At the r2SCAN level, interstitial oxygen near the interface between amorphous Al2O3 and the underlying amorphous In3GaZn2O8 (depth 2.3 Å in amorphous Al2O3 measured from interface 1, 2 O bonds in the +2 charge state, 1 Al + 1 In + 1 Zn bonds in the -2 charge state) (remark: one site in one model; one charge is only metastable; the glass itself may hold the carrier; the defect moves or rebonds away from this site; its depth differs with its charge; the same calculation in HSE06 missed its lab check) shows a (+1/0) charge transition level above the a-In3GaZn2O8 VBM of 0.15 eV.
At the r2SCAN level, an In atom (bonded to 6 O; 2.66 Å from the defect) at interstitial H (charge -1; as a hydroxyl; nearest metals In at 2.6 Å, In at 2.6 Å, In at 2.7 Å, In at 2.7 Å and In at 3.1 Å) in amorphous In-Ga oxide (In:Ga = 3:1) (remark: not checked against measurements; a learned potential made the glass; metals trap two of the electrons, and in HSE06 such forms are almost never as stable as charge +1; includes a lasting rearrangement of the glass; without the cell's charged background, about 0.2 eV higher per unit of positive charge; with the core hole its sign may differ) shows an In 1s binding energy shift without final-state effects, relative to the In average in the defect-free film of 0.24 eV and an initial-state In 1s core-level binding energy shift relative to the same atom in the defect-free structure of 0.19 eV.
According to HSE06-D3(BJ)//r²SCAN+rVV10 with a ωB97M-V cluster correction, the etch step (*N)2SiF2 + HF(g) → (*N)SiF3 + *NH (HF breaking the Si-N back bond, with a neighbouring group of the surface as the proton's relay; once the site has reacted with 1 HF) on β-Si3N4(10-10) with 4.5 NH2 and 4.5 NH per nm² (1.32 nm² cell) (remark: r2SCAN+rVV10 missed its lab check on barriers) has a barrier height ΔE‡ above the adsorbed pre-reaction complex of 1.60 eV, an E(TS) − E(separated reactants) of 0.78 eV and a reverse barrier of 1.80 eV.
According to PBEsol at r²SCAN's lattice, a N-on-O substitution adjacent to a Si-on-In substitution (N_O–Si_In) in c-indium oxide (charge +4, C1 symmetry, local vibrational mode: the highest of 6 found about its light atoms, shared by the defect's Si and N) (remark: its lab check passed, but had no case like this; the defect has a further local mode, which wasn't calculated) has a wave number within the harmonic approximation of 982 cm-1.
At the r²SCAN+rVV10 level, antipolar o-HfO2 (Pbca) with 12.5% of cation sites occupied by Al and 6.25% by Mo (fully relaxed, single Hf26Al4Mo2O64 SQS) shows an effective number of nearest neighbors of O of 3.2 and an average bond length lav of O of 2.083 angstrom.
At the transition-state theory on HSE06-D3(BJ)//r²SCAN+rVV10 with a ωB97M-V cluster correction level, the etch step (*Si)(*SiH)2Si• + BCl3(g) → (*Si)(*SiH)2SiCl + BCl2(g) (the dangling bond taking Cl from BCl3) on Si(110) with a single hydrogen atom chemisorbed on each first-layer silicon atom (1.25 nm² supercell) (remark: r2SCAN+rVV10 missed its lab check on barriers; semilocal DFT tends to lower or remove radicals' barriers; the products lie above the transition state) shows a decadic logarithm of the barrier-crossing frequency per vacant site in s⁻¹ from the gas at 1 Torr and 25 °C of -12.5, a decadic logarithm of the barrier-crossing frequency per vacant site in s⁻¹ from the gas at 1 Torr and 250 °C of -6.1, a decadic logarithm of the barrier-crossing frequency per vacant site in s⁻¹ from the gas at 1 Torr and 600 °C of -2.6, a log10 of the rate constant in s⁻¹ for reaction from the adsorbed state at 25 °C of -6.8, a log10 of the rate constant in s⁻¹ for reaction from the adsorbed state at 250 °C of 1.5 and a log10 of the rate constant in s⁻¹ for reaction from the adsorbed state at 600 °C of 6.0.
According to r²SCAN+rVV10, hydroxylated m-ZrO2(001) [7.5 bridging OH nm⁻², 0.9 OH nm⁻² → F] (surface unit cell of 1.07 nm²) has a back-bond scission count per cell of 0.
According to optB88-vdW//rev-vdW-DF2, the decomposition of SiBr2* to SiBr* and Br* on the Sc/Si-terminated (010) surface of ScSi indexed with c < a < b (remark: the same calculation in rev-vdW-DF2 missed its lab check; no saddle was found on the path) has a top of the proposed energy profile, referenced to the adsorbed reactant of 0.00 eV and a maximum energy along the proposed reaction path, relative to the gas-phase reactant of -3.47 eV.